| Formula | System | Functional | Calculated band gap [eV] |
|---|---|---|---|
| MnBi2S2Te2 | free-standing 2D crystal | HSE06 hybrid DFT | 1.09 |